We ran transition-state theory on r2SCAN+rVV10 on the reaction HfCl4 → HfCl3* + Cl* at a full inhibitor layer of (dimethylamino)trimethylsilane (bound by SiMe3(NMe2) → SiC3H9* + C2H6N*; 1.1 per nm²), less one molecule per cell, on Mo(110), with half a layer of O in threefold hollows (2×1) (1.82 nm² cell, gas at 10 Pa) (remark: not checked against measurements; from a constrained structure, not a true saddle; the product can fall back, so it assumes a further step that takes 1 s; with estimated vibrations) and found that its base-10 logarithm of the per-site net rate in s⁻¹ at 150 °C, assuming no competing reactions is 3.4, its base-10 logarithm of the per-site net rate in s⁻¹ at 250 °C, assuming no competing reactions is 2.8 and its base-10 logarithm of the per-site net rate in s⁻¹ at 350 °C, assuming no competing reactions is 2.3. When the reaction [C8H19O3P]* + Mo(CO)6 → [C8H19O3P]Mo(CO)5* + CO at a full inhibitor layer of octylphosphonic acid (bound by OctPO3H2 → OctPO3H2*; 4.5 per nm²) on amorphous Al2O3 with 7.2 OH/nm² (supercell area 1.11 nm², p_gas = 10 Pa) is calculated with transition-state theory on optB88-vdW//r2SCAN+rVV10 (remark: not checked against measurements; from a constrained structure, not a true saddle; one patch of a glass that a learned potential made; the final products' energy is unknown; the reference layer relaxed to a lower form; the slab has a lower form; with estimated vibrations), the base-10 logarithm of the per-site net rate in s⁻¹ at 150 °C, assuming no competing reactions is -56.4, the base-10 logarithm of the per-site net rate in s⁻¹ at 250 °C, assuming no competing reactions is -45.7 and the base-10 logarithm of the per-site net rate in s⁻¹ at 350 °C, assuming no competing reactions is -38.3.